We ran r2SCAN-D4//PBE0-D3(BJ) on the gas-phase reaction GaBr3 + H2O → GaBr2(OH) + HBr (remark: not checked against measurements) and found that its 298 K reaction enthalpy is 59.3 kJ mol⁻¹.